Within HISS, a Sn_{Si} center in beta-trisilicon tetranitride (spin magnetic moments of 0 and 1 μB in charge states 0 and -1, respectively) (remark: one charge is never the lowest (negative U); this method missed its lab check) is found to have a transition level above valence band (0/-1) of 5.93 eV and a transition level below conduction band (0/-1) of 0.69 eV. A Fᵢ center in elemental ruthenium (Ru) (P6₃/mmc) (most favorable position, F 4-fold coordinated by Ru) was studied in r2SCAN meta-GGA, where its shortest F-Ru distance equals 1.93 Å and its distance of F from the nearest ideal Ru site equals 1.48 Å.